Computed values

HSE06 hybrid DFT run on InGaBi₂ [Fdd2, No. 43] finished: theoretical band gap = 0.00 eV
PET-MAD-S 1.6 (machine-learned potential) run on Ag₃TiF₇ [R3m, No. 160] finished: Voigt–Reuss–Hill shear modulus = 18.02 GPa, Young's modulus E in the Hill approximation = 49.56 GPa, elastic stiffness coefficient c11 = 89.11 GPa, elastic stiffness coefficient c12 = 48.72 GPa, elastic stiffness coefficient c13 = 54.81 GPa, elastic stiffness coefficient c33 = 102.3 GPa
GGA-PBEsol run on MnFe₆Al₅ [Cmmm, No. 65], (001) biaxial strain, ε = -1% finished: lattice parameter a = 3.960 Å, unit-cell parameter b = 11.88 Å, c-axis lattice parameter = 5.707 Å, mass per unit volume = 6.496 g/cc, average nearest-neighbor distance = 2.420 Å, shortest bond length from Mn to its first coordination sphere = 2.412 Å
HSE06 hybrid DFT run on Ca2Ta2O7 [P21] finished: theoretical E_g (direct) = 4.948 eV
PBEsol+U run on PbNiC2O6 [R-3m] finished: magnetization M = 0.20 Bohr magnetons per atom
PBEsol+SOC run on KYCoCl₆ [P312, No. 149] finished: theoretical band gap = 0.00 eV
r2SCAN+D3(BJ)-ATM run on C₁₀H₁₂Br₂CuN₄O₂ [P1̄, No. 2], at 1 GPa finished: magnetization M = 0.03 Bohr magnetons per atom
GGA-PBEsol run on Ca₂Cu₅Al₂ [P4/mmm, No. 123] (remark: doubtful) finished: N(E) within ~0.2 eV of E_F = 0.492 states/eV per atom
PET-OMAD-S (machine-learned potential) run on Zn₂PN₃ [Cmce, No. 64] finished: minimum optical phonon frequency ω_min at the Γ point (imaginary modes negative) = -211.2 1/cm
optB86b-vdW run on molybdenum sesquisulfide [P2₁/m, No. 11], (001) biaxial strain, ε = +2.25% finished: theoretical band gap = 0.00 eV
HISS run on Sr₂Au₃Ag₄ [Fmmm, No. 69], +1.5% [001] uniaxial strain finished: atomic volume = 22.4 Å^3/atom
r2SCAN meta-GGA run on LiSc₄Ir₂ [R3̄m, No. 166] finished: incompressibility = 105 GPa
GGA-PBEsol run on Zr₅Au₃ [P4/mmm, No. 123] finished: formation enthalpy = -0.46 eV atom⁻¹
MGGAC run on Nb3Ag [P4/nmm] finished: N(E) within ~0.2 eV of E_F = 0.794 states/eV per atom
PBEsol+DMFT run on Ru₂PtAl₃ [P4/mmm, No. 123] finished: max. long-lived d moment (PM state) = 0.034 μB, largest unscreened (instantaneous) d-shell local moment = 1.357 μB, quasiparticle mass enhancement = 1.097
r2SCAN meta-GGA run on Hf3Mo2C2N3 [R3m], at 2.5 GPa finished: N(E) within ~0.2 eV of E_F = 0.347 states/eV per atom
r2SCAN+rVV10 run on Fe₂Pt₅Zn [I4/mmm, No. 139], FM ordering finished: atomic volume = 14.2 Å^3/atom
MS-PBEl run on V2CTe [P63/mmc] finished: atomic volume = 13.8 Å^3/atom
HSE06 hybrid DFT run on Na₂In₂S₃Te [C2, No. 5] finished: theoretical band gap = 2.75 eV
rVV10 run on Pt₅Se₆Te₄ [P3̄m1, No. 164], +0.75% [11̄00] uniaxial strain finished: theoretical band gap = 0.00 eV
LAK run on Rb₃RhH₆ [Fm3̄m, No. 225] finished: electron effective mass = 0.56 m₀
r2SCAN meta-GGA run on LiGe₂ [R3̄m, No. 166], +3% [0001] uniaxial strain finished: lattice parameter a = 3.918 Å, mass per unit volume = 4.155 g/cc, average nearest-neighbor distance = 2.578 Å, average lateral strain = -0.113 %
SevenNet-0 (machine-learned potential) run on Pb₂ZrO₂Se₂ [I4/mmm, No. 139] finished: atomic volume = 21.2 Å^3/atom
BEEF-vdW run on Y₂Co₃NiSi₄ [C222, No. 21] finished: N(E) within ~0.2 eV of E_F = 0.705 states/eV per atom